DFT results

## LaSiAs₃ (space group Pna2₁, no. 33)
r2SCAN results
G-modulus: 37 GPa
modulus of elasticity: 92 GPa

## K₃V₃O₈ (space group P-3m1, no. 164)
r2SCAN+DMFT on the frontier bands at 600 K, paramagnetic results
frontier-band DMFT gap in the paramagnetic phase: 1.62 eV
long-lived local moment from DMFT on the frontier bands: 2 μB

## Ca2(Se2O5)(SeO3) (space group P-1)
r2SCAN results
crystallographic density D_x: 3.78 g/cm3
formation energy with respect to competing phases: -9 meV atom⁻¹
cohesion energy: 4.41 eV atom⁻¹

## BaP3 (space group C2/m)
diffusion Monte Carlo on cohesion (with LDA's fixed nodes) results
DMC cohesive energy: 3.78 eV atom⁻¹

## B3 MgTe
r2SCAN results
G-modulus: 14 GPa
modulus of elasticity: 37 GPa

## As2Cl (space group C2/m)
r2SCAN+rVV10 results
G-modulus: 12 GPa
modulus of elasticity: 30 GPa

## Mn₂V₃O₈ (space group P6₃mc, no. 186)
r2SCAN results
G-modulus: 52 GPa
modulus of elasticity: 139 GPa

## (0 0 1) CaLu₂O₄ surface (space group Pnma, no. 62)
r2SCAN results
IP: 5.60 eV

## ordered Ba₀.₆Sr₀.₄Cl₂ (space group R-3m, no. 166)
DD-RSH-CAM with spin-orbit coupling results
calculated difference between the lowest direct and fundamental band gaps (E_dir − E_g) in DD-RSH-CAM: 0.19 eV

## Cd₃AsI₃ (space group Pm, no. 6)
r2SCAN+rVV10 results
compression modulus: 20 GPa

## (2 1 1) In₂GeSe surface (space group I-42d, no. 122)
r2SCAN+rVV10 results
surface energy: 0.65 J/m²

## Ca₂PdSi (space group Amm2, no. 38)
r2SCAN results
volume: 24.8 Å^3/atom

## (3 1 2) Re₂Be surface (space group I4/mcm, no. 140)
r2SCAN results
work function φ: 4.86 eV

## Tl₃S₂ (space group P2₁/m, no. 11)
HSE06 results
calculated smallest direct gap: 1.34 eV

## Ra8Y4CuW3O24 (space group I4/mmm)
r2SCAN+U+rVV10 results
crystallographic density D_x: 8.59 g/cm3
formation energy with respect to competing phases: 6 meV atom⁻¹

## Mn3Ga2O8 (space group C2/m)
r2SCAN results
largest atom-resolved magnetic moment: 3.21 μB
magnetization: 0.00 T
energy advantage of parallel spin alignment over the best alternative arrangement: -39 meV per magnetic atom